Relaxed structures from a DFT study of Ni2Al3 (P-3m1); D513 structure, in shear on (11-20) along [0001]

They can include metastable forms, forms that only their symmetry keeps from distorting, and reference structures, such as a clean host or a free molecule. Many lattices were held, and may come from another functional.

The crystal (Ni2Al3), relaxed in r2SCAN with its shear strain held at 1.4% and its other strains free:
{"group": "P-1", "cell": {"a": 4.002, "b": 4.002, "c": 4.86, "alpha": 90.4, "beta": 90.4, "gamma": 119.99}, "sites": [["Al", "1a", 0, 0, 0], ["Al", "2i", 0.333, 0.6663, 0.6483], ["Ni", "2i", 0.334, 0.6673, 0.1461]]}

The crystal (Ni2Al3), relaxed in r2SCAN with its shear strain held at 3.5% and its other strains free:
{"group": "P-1", "cell": {"a": 4.004, "b": 4.004, "c": 4.858, "alpha": 91.03, "beta": 90.98, "gamma": 119.93}, "sites": [["Al", "1a", 0, 0, 0], ["Al", "2i", 0.3324, 0.6655, 0.6483], ["Ni", "2i", 0.3352, 0.6685, 0.1461]]}

The crystal (Ni2Al3), relaxed in r2SCAN with its shear strain held at 7% and its other strains free:
{"group": "P-1", "cell": {"a": 4.011, "b": 4.011, "c": 4.852, "alpha": 91.91, "beta": 92.1, "gamma": 119.76}, "sites": [["Al", "1a", 0, 0, 0], ["Al", "2i", 0.3359, 0.6682, 0.3517], ["Ni", "2i", 0.3301, 0.6629, 0.8541]]}

The crystal (Ni2Al3), relaxed in r2SCAN with its shear strain held at 10.5% and its other strains free:
{"group": "P-1", "cell": {"a": 4.019, "b": 4.023, "c": 4.842, "alpha": 92.79, "beta": 93.2, "gamma": 119.47}, "sites": [["Al", "1a", 0, 0, 0], ["Al", "2i", 0.3378, 0.6688, 0.3518], ["Ni", "2i", 0.3288, 0.6611, 0.8543]]}

The crystal (Ni2Al3), relaxed in r2SCAN with its shear strain held at 14% and its other strains free:
{"group": "P-1", "cell": {"a": 4.03, "b": 4.043, "c": 4.828, "alpha": 93.61, "beta": 94.35, "gamma": 119.13}, "sites": [["Al", "1a", 0, 0, 0], ["Al", "2i", 0.3403, 0.6693, 0.3517], ["Ni", "2i", 0.3273, 0.6591, 0.8544]]}

The crystal (Ni2Al3), relaxed in r2SCAN with its shear strain held at 17.5% and its other strains free:
{"group": "P-1", "cell": {"a": 4.043, "b": 4.072, "c": 4.81, "alpha": 94.35, "beta": 95.56, "gamma": 118.78}, "sites": [["Al", "1a", 0, 0, 0], ["Al", "2i", 0.3447, 0.6705, 0.3514], ["Ni", "2i", 0.3257, 0.6572, 0.8542]]}

The crystal (Ni2Al3), relaxed in r2SCAN with its shear strain held at 21% and its other strains free:
{"group": "P-1", "cell": {"a": 4.068, "b": 4.112, "c": 4.782, "alpha": 94.34, "beta": 97.48, "gamma": 118.86}, "sites": [["Al", "1a", 0, 0, 0], ["Al", "2i", 0.3619, 0.6781, 0.3472], ["Ni", "2i", 0.321, 0.6566, 0.8493]]}

The crystal (Ni2Al3), relaxed in r2SCAN with its shear strain held at 19.25% and its other strains free:
{"group": "P-1", "cell": {"a": 4.053, "b": 4.09, "c": 4.798, "alpha": 94.53, "beta": 96.34, "gamma": 118.71}, "sites": [["Al", "1a", 0, 0, 0], ["Al", "2i", 0.3503, 0.6726, 0.3503], ["Ni", "2i", 0.3242, 0.6566, 0.8531]]}

The crystal (Ni2Al3), relaxed in PBEsol with its shear strain held at 1.4% and its other strains free:
{"group": "P-1", "cell": {"a": 4.005, "b": 4.005, "c": 4.865, "alpha": 90.4, "beta": 90.4, "gamma": 119.99}, "sites": [["Al", "1a", 0, 0, 0], ["Al", "2i", 0.3329, 0.6662, 0.6477], ["Ni", "2i", 0.3342, 0.6675, 0.1457]]}

The crystal (Ni2Al3), relaxed in PBEsol with its shear strain held at 3.5% and its other strains free:
{"group": "P-1", "cell": {"a": 4.006, "b": 4.006, "c": 4.862, "alpha": 91.03, "beta": 90.98, "gamma": 119.94}, "sites": [["Al", "1a", 0, 0, 0], ["Al", "2i", 0.3323, 0.6654, 0.6477], ["Ni", "2i", 0.3353, 0.6685, 0.1457]]}

The crystal (Ni2Al3), relaxed in PBEsol with its shear strain held at 7% and its other strains free:
{"group": "P-1", "cell": {"a": 4.013, "b": 4.015, "c": 4.856, "alpha": 91.91, "beta": 92.09, "gamma": 119.77}, "sites": [["Al", "1a", 0, 0, 0], ["Al", "2i", 0.3362, 0.6684, 0.3523], ["Ni", "2i", 0.3298, 0.6626, 0.8545]]}

The crystal (Ni2Al3), relaxed in PBEsol with its shear strain held at 10.5% and its other strains free:
{"group": "P-1", "cell": {"a": 4.021, "b": 4.027, "c": 4.845, "alpha": 92.8, "beta": 93.19, "gamma": 119.48}, "sites": [["Al", "1a", 0, 0, 0], ["Al", "2i", 0.3382, 0.669, 0.3523], ["Ni", "2i", 0.3284, 0.6606, 0.8547]]}

The crystal (Ni2Al3), relaxed in PBEsol with its shear strain held at 14% and its other strains free:
{"group": "P-1", "cell": {"a": 4.032, "b": 4.047, "c": 4.83, "alpha": 93.64, "beta": 94.32, "gamma": 119.13}, "sites": [["Al", "1a", 0, 0, 0], ["Al", "2i", 0.3408, 0.6697, 0.3523], ["Ni", "2i", 0.3269, 0.6586, 0.8549]]}

The crystal (Ni2Al3), relaxed in PBEsol with its shear strain held at 17.5% and its other strains free:
{"group": "P-1", "cell": {"a": 4.044, "b": 4.077, "c": 4.811, "alpha": 94.39, "beta": 95.52, "gamma": 118.8}, "sites": [["Al", "1a", 0, 0, 0], ["Al", "2i", 0.3452, 0.6708, 0.3521], ["Ni", "2i", 0.3252, 0.6566, 0.8548]]}

The crystal (Ni2Al3), relaxed in PBEsol with its shear strain held at 21% and its other strains free:
{"group": "P-1", "cell": {"a": 4.07, "b": 4.125, "c": 4.783, "alpha": 94.08, "beta": 97.73, "gamma": 119.14}, "sites": [["Al", "1a", 0, 0, 0], ["Al", "2i", 0.37, 0.6821, 0.3464], ["Ni", "2i", 0.318, 0.6553, 0.8479]]}

The crystal (Ni2Al3), relaxed in PBEsol with its shear strain held at 18.41% and its other strains free:
{"group": "P-1", "cell": {"a": 4.047, "b": 4.088, "c": 4.805, "alpha": 94.54, "beta": 95.87, "gamma": 118.74}, "sites": [["Al", "1a", 0, 0, 0], ["Al", "2i", 0.3475, 0.6716, 0.3518], ["Ni", "2i", 0.3245, 0.6561, 0.8545]]}

The crystal (Ni2Al3), relaxed in PBEsol with its shear strain held at 20.36% and its other strains free:
{"group": "P-1", "cell": {"a": 4.062, "b": 4.112, "c": 4.79, "alpha": 94.39, "beta": 97.08, "gamma": 118.9}, "sites": [["Al", "1a", 0, 0, 0], ["Al", "2i", 0.3607, 0.6775, 0.3485], ["Ni", "2i", 0.3207, 0.6558, 0.8506]]}

The crystal (Ni2Al3), relaxed in PBEsol with its shear strain held at 19.71% and its other strains free:
{"group": "P-1", "cell": {"a": 4.057, "b": 4.104, "c": 4.796, "alpha": 94.52, "beta": 96.59, "gamma": 118.79}, "sites": [["Al", "1a", 0, 0, 0], ["Al", "2i", 0.3545, 0.6746, 0.3501], ["Ni", "2i", 0.3225, 0.6559, 0.8526]]}

The crystal (Ni2Al3), relaxed in PBEsol with its shear strain held at 19.27% and its other strains free:
{"group": "P-1", "cell": {"a": 4.053, "b": 4.098, "c": 4.799, "alpha": 94.54, "beta": 96.33, "gamma": 118.76}, "sites": [["Al", "1a", 0, 0, 0], ["Al", "2i", 0.3518, 0.6734, 0.3508], ["Ni", "2i", 0.3233, 0.656, 0.8534]]}

The crystal (Ni2Al3), relaxed in RPBE with its shear strain held at 1.4% and its other strains free:
{"group": "P-1", "cell": {"a": 4.072, "b": 4.073, "c": 4.942, "alpha": 90.4, "beta": 90.4, "gamma": 119.99}, "sites": [["Al", "1a", 0, 0, 0], ["Al", "2i", 0.3329, 0.6662, 0.6474], ["Ni", "2i", 0.3341, 0.6674, 0.1469]]}

The crystal (Ni2Al3), relaxed in RPBE with its shear strain held at 3.5% and its other strains free:
{"group": "P-1", "cell": {"a": 4.073, "b": 4.076, "c": 4.94, "alpha": 91.03, "beta": 90.97, "gamma": 119.93}, "sites": [["Al", "1a", 0, 0, 0], ["Al", "2i", 0.3323, 0.6654, 0.6474], ["Ni", "2i", 0.3353, 0.6685, 0.1468]]}

The crystal (Ni2Al3), relaxed in RPBE with its shear strain held at 7% and its other strains free:
{"group": "P-1", "cell": {"a": 4.08, "b": 4.083, "c": 4.934, "alpha": 92.1, "beta": 91.9, "gamma": 119.76}, "sites": [["Al", "1a", 0, 0, 0], ["Al", "2i", 0.3316, 0.6639, 0.6474], ["Ni", "2i", 0.3371, 0.67, 0.1467]]}

The crystal (Ni2Al3), relaxed in RPBE with its shear strain held at 10.5% and its other strains free:
{"group": "P-1", "cell": {"a": 4.092, "b": 4.093, "c": 4.924, "alpha": 93.2, "beta": 92.79, "gamma": 119.47}, "sites": [["Al", "1a", 0, 0, 0], ["Al", "2i", 0.3309, 0.6616, 0.6474], ["Ni", "2i", 0.3393, 0.6716, 0.1465]]}

The crystal (Ni2Al3), relaxed in RPBE with its shear strain held at 14% and its other strains free:
{"group": "P-1", "cell": {"a": 4.104, "b": 4.11, "c": 4.912, "alpha": 93.62, "beta": 94.34, "gamma": 119.1}, "sites": [["Al", "1a", 0, 0, 0], ["Al", "2i", 0.341, 0.6698, 0.3525], ["Ni", "2i", 0.3268, 0.6584, 0.8538]]}

The crystal (Ni2Al3), relaxed in RPBE with its shear strain held at 17.5% and its other strains free:
{"group": "P-1", "cell": {"a": 4.117, "b": 4.143, "c": 4.893, "alpha": 94.32, "beta": 95.58, "gamma": 118.83}, "sites": [["Al", "1a", 0, 0, 0], ["Al", "2i", 0.3465, 0.6714, 0.352], ["Ni", "2i", 0.3247, 0.6564, 0.8533]]}

The crystal (Ni2Al3), relaxed in RPBE with its shear strain held at 21% and its other strains free:
{"group": "P-1", "cell": {"a": 4.151, "b": 4.195, "c": 4.859, "alpha": 93.34, "beta": 98.46, "gamma": 119.6}, "sites": [["Al", "1a", 0, 0, 0], ["Al", "2i", 0.3894, 0.6915, 0.3424], ["Ni", "2i", 0.3094, 0.6531, 0.8411]]}

The crystal (Ni2Al3), relaxed in RPBE with its shear strain held at 20.12% and its other strains free:
{"group": "P-1", "cell": {"a": 4.136, "b": 4.173, "c": 4.875, "alpha": 94.28, "beta": 97.05, "gamma": 118.9}, "sites": [["Al", "1a", 0, 0, 0], ["Al", "2i", 0.3612, 0.6778, 0.3484], ["Ni", "2i", 0.3208, 0.656, 0.8494]]}

The crystal (Ni2Al3), relaxed in RPBE with its shear strain held at 19.25% and its other strains free:
{"group": "P-1", "cell": {"a": 4.129, "b": 4.161, "c": 4.882, "alpha": 94.41, "beta": 96.45, "gamma": 118.8}, "sites": [["Al", "1a", 0, 0, 0], ["Al", "2i", 0.3539, 0.6744, 0.3503], ["Ni", "2i", 0.3227, 0.6561, 0.8517]]}
